Simulation summary

defect chalcopyrite CdIn2Te4 (I-4); HSE06+D3; magnetic moment: 0.00 Bohr magnetons per atom
YCu2O4 (I41/a); DFT (PBE); calculated VBM–CBM gap: 0.00 eV
vacancy-ordered double perovskite Cs2TiBr6, gap: HSE06; the Bethe-Salpeter equation (on r2SCAN's bands, from HSE06's gap); excitation energy of the lowest bright exciton (using the HSE06 band gap): 1.75 eV
LiPaO3 (Pmmn); r2SCAN meta-GGA; modulus of elasticity in shear: 75 GPa; modulus of elasticity in tension: 198 GPa
VMoCo2 (Fm-3m); r2SCAN meta-GGA; modulus of elasticity in shear: 68 GPa; modulus of elasticity in tension: 185 GPa
Li2MnTeO6 (P-31c); r2SCAN meta-GGA; calculated direct gap Eg^dir: 2.89 eV
VBr2Cl (Fddd); r2SCAN+U+rVV10; calculated direct gap Eg^dir: 1.32 eV
NbKrIBr4 (P-1); r2SCAN+rVV10; D_calc: 4.34 g/cc; E_hull (compound itself excluded from the hull): 12 meV/atom; energy of cohesion: 2.81 eV/atom
SrSnS2 (Pc); vdW-DF-cx; calculated VBM–CBM gap: 0.64 eV
CoBeB (P4/nmm); DFT (PBE); calculated VBM–CBM gap: 0.00 eV
Np2Se5 (P42/nmc); r2SCAN+rVV10; magnetic moment: 0.00 Bohr magnetons per atom
RbI3 (Pa-3); r2SCAN+rVV10; D_calc: 4.27 g/cc; E_hull (compound itself excluded from the hull): 25 meV/atom; energy of cohesion: 2.18 eV/atom
LuMnFe2 (R3m); r2SCAN meta-GGA; formation energy from the elements: 0.01 eV/atom
Y5Ir6Ga6 (Im-3m), no spin; r2SCAN meta-GGA; incompressibility: 126 GPa
Na3Gd3Se2S4 (P-3m1); DFT (PBE); maximum local magnetic moment: 6.89 μB; volume magnetization μ0M: 0.00 T; lowest energy among non-FM spin configurations, referenced to FM: -5 meV per magnetic atom
RbSbAsF7 (P-1); r2SCAN+D3; D_calc: 4.02 g/cc; E_hull (compound itself excluded from the hull): 24 meV/atom
PrNi2Ge2 (I4/mmm); DFT (PBE); D_calc: 7.77 g/cc; E_hull (compound itself excluded from the hull): -57 meV/atom; density of states at the Fermi level: 0.74 per eV per atom
KLaGeS4 (P21); r2SCAN meta-GGA; magnetic moment: 0.00 Bohr magnetons per atom
GaGe2IBr6 (P-1); r2SCAN+D4; magnetic moment: 0.00 Bohr magnetons per atom
RbV2S2F (P4/mmm); r2SCAN meta-GGA; formation energy from the elements: -1.70 eV/atom
CsKPtTe2 (Cmcm); optB86b-vdW; formation energy from the elements: -0.70 eV/atom
CaLuRu4Ge4 (P4/mmm); r2SCAN meta-GGA; magnetic moment: 0.00 Bohr magnetons per atom
CaMgPb (Pnma); r2SCAN meta-GGA; average volume per atom: 27.8 A^3/atom
Ho3Al2 (P42/mnm); r2SCAN meta-GGA; average volume per atom: 25.2 A^3/atom